Simulation summary

An F atom (bonded to C, and to Hf of the surface) of intact adsorbed CH2F2 on amorphous HfO2 surface with OH at an areal density of 6.7 nm⁻² (surface coverage 0.84 nm⁻²) was studied in r²SCAN ΔSCF on r²SCAN+rVV10 geometries (remark: its lab check passed, but had no case like this; one small patch, and a learned potential made the glass), where its F 1s core-level binding energy (CLBE, from the surface's pre-adsorption vacuum level, aligned to one measured peak) equals 692.70 eV.